Simulation summary

We ran GGA-PBEsol on the (010) face of orthorhombic SiC (Amm2) (12.6 Å film) (remark: doubtful) and found that its vacuum work function is 4.4 eV. When SiC (alpha, P63mc) is measured, the work function is 4.6 eV (300 K).
We ran MS-PBEl on the (10-10) surface of Pt3Sn (P63/mmc) (9.8 Å film) and found that its calculated band-gap energy is 0.0 eV.
We ran GGA-PBEsol on Lu substituting for Gd (15-fold site) in Gd2Ni12As7 (P-6) (1 in 4) and found that its ΔE_sub is 0.3 eV.
We ran r²SCAN on monoclinic Y6PSe3S2 (C2/m) and found that its mean atomic volume is 23 Å³/atom.
When Ra substituting for La in a sheet of LaTlI (1 in 8) is calculated with HSE, the calculated energy gap between occupied and unoccupied states is 0.000 eV.
When monoclinic ordered In0.25Ga0.75Se0.875S0.125 (Cm) is calculated with rVV10 (remark: doubtful: the gap is so narrow that the bands may be inverted), the mh* (harmonic average over directions) is 0.088 m₀.
When a neutral In-on-Ni antisite (site 1 of 2) in Ni6InSb (P-6m2) (24-atom cell, from the pure elements) is calculated with GGA-PBEsol, the defect formation energy is 1.2 eV.
We ran vdW-DF-cx on the (110) surface of CaPdBi (F-43m) (11.8 Å film) and found that its vacuum work function is 3.7 eV.
When Pb replacing Sb (Pb_Sb) in monoclinic Tl2ScSbTe4 (P2/m) (1 in 4) is calculated with HSE, the calculated max. energy gap near EF is 0.620 eV and the calculated energy gap between occupied and unoccupied states is 0.000 eV.
We ran r²SCAN on the (10-10) face of trigonal CrLiCs2Br6 (P-3m1) (12.9 Å film) and found that its CBM depth below vacuum is 3.6 eV.
We ran GGA-PBEsol on vanadium replacing Rh in L12 Rh3Ta (1 in 24) and found that its ΔE_sub is 0.7 eV.
We ran GGA-PBEsol on orthorhombic Ru2NiSi2 (Pmma) and found that its near-Fermi-level density of states (DOS, window half-width ≈ 0.4 eV) is 0.830 states/eV per atom.
We ran r²SCAN on monoclinic Ni4Pt3Co2 (C2/m) and found that its total magnetic moment per atom is 0.9 Bohr magnetons per atom.
We ran r²SCAN on tetragonal ordered Cs0.25Rb0.25K0.5CaSb (I4mm) and found that its mean atomic volume is 41 Å³/atom.
We ran r²SCAN on Rh replacing In (Rh_In) in B2 InPd (6.25% Rh) and found that its a is 3.256 angstrom, its mean dopant–neighbour distance over the 8 closest atoms is 2.919 angstrom and its relative change in volume per atom is -1.019 %.
We ran r²SCAN on Cl replacing O (Cl_O) in orthorhombic ScSrPO (Pmc21) (1 in 8) and found that its a is 4.728 angstrom, its b is 6.642 angstrom, its lattice constant c is 6.128 angstrom, its mean dopant–neighbour distance over the 2 closest atoms is 2.562 angstrom and its relative change in volume per atom is 1.278 %.
We ran HSE on O replacing N (O_N) (site 6 of 7) in monoclinic TiZr5HfN7 (Cm) (1 in 21) and found that its ΔE_sub is -1.3 eV.
We ran HSE06+D3(BJ) on a neutral Te-on-Pt antisite defect (Te_Pt) (site 4 of 4) in trigonal ordered PtSe1.5Te0.5 (P3m1) (36-atom cell, from the pure elements) (remark: doubtful: it includes the strain energy of another functional's geometry) and found that its defect formation energy is 1.6 eV.
We ran BEEF-vdW on tetragonal V2ZrCaO8 (I-4m2) and found that its K0 is 126 GPa.
When EuAl3B4O12 (R32) is calculated with GGA-PBEsol, the a is 9.326 angstrom and the lattice constant c is 7.274 angstrom. In the lab, it shows a = 9.319, c = 7.273 Å (huntite).
We ran r²SCAN on the (110) face of cubic TaTlRa2O6 (Fm-3m) (6.0 Å film) and found that its specific surface energy is 1.1 J m-2.
We ran r²SCAN on the (110) surface of HfZrMoZn (F-43m) (7.0 Å film) and found that its near-Fermi-level density of states (DOS, window half-width ≈ 0.2 eV) is 1.038 states/eV per atom.
When a 2D sheet of 14H-PbI2 (2 layers) is calculated with TASK, the ionization potential is 6.7 eV.
When the (11-20) surface of HgZn2Se2Te (P3m1) (8.4 Å film) is calculated with HISS (remark: doubtful: it includes the strain energy of another functional's geometry), the specific surface energy is 0.3 J m-2.